First-principles data

Formula, Space group, System, Theory, Remark, Result
PtSiS, "P213, No. 198", -, PBE, -, computed largest E_g near the Fermi energy 1.290 eV; computed highest occupied to lowest unoccupied eigenvalue gap 1.290 eV
ordered Ta0.5Nb0.5P, "Imm2, No. 44", "neutral niobium antisite on the tantalum site, 32-atom cell", optB88-vdW, -, D(E) averaged from about 0.4 eV below to about 0.4 eV above E_F 0.342 states/eV per atom
CsCl-type TiRu, -, "tungsten on the titanium site, 25% W", r2SCAN, doubtful, D(E) averaged from about 0.4 eV below to about 0.4 eV above E_F 0.755 states/eV per atom
(10-10)-oriented K2GeF6 surface, "P-3m1, No. 164", 19.5 Å film, RPBE, -, computed energy gap 6.2 eV
InScN2, Pmmn, -, PBE, -, formation energy -1.0 eV/atom
(110)-oriented LiF surface, -, 9.9 Å film, PBEsol, -, mean nearest-neighbour (NN) spacing 1.936 Å; slab thickness d between the centres of the outermost atoms 8.425 Å; minimum nearest-neighbour distance 1.875 Å
4H-Ag, P63/mmc, "neutral Ag interstitial, 36-atom cell, from the pure elements", MACE-MPA-0 (machine-learned potential), -, defect formation enthalpy ΔH_f 3.3 eV
(111)-oriented fcc La surface, "Fm-3m, No. 225", 11.8 Å film, RPBE, doubtful: it includes the strain energy of another functional's geometry, surface formation energy 0.6 J/m²
(11-20)-oriented ordered AlAs0.5Sb0.5 surface, "R3m, No. 160", 6.3 Å film, HSE06@PBE, -, VBM depth below vacuum 5.4 eV
(100)-oriented ordered PtGe0.5Si0.5 surface, "Pmn21, No. 31", 5.5 Å film, PBEsol, -, D(E) averaged from about 0.2 eV below to about 0.2 eV above E_F 0.473 states/eV per atom
bcc Fe, -, "substitutional copper impurity, 1 in 32", PBE, -, D(E) averaged from about 0.4 eV below to about 0.4 eV above E_F 0.940 states/eV per atom; spin polarization P close to the Fermi level 12.16 %; net spin magnetization integrated over the cell 71.21 μ_B; largest single-site spin moment (m_max) 2.366 μ_B
B2 ZrRu, "Pm-3m, No. 221", -, PBEsol, -, D(E) averaged from about 0.2 eV below to about 0.2 eV above E_F 0.307 states/eV per atom; average v_F 6.949 10⁵ m/s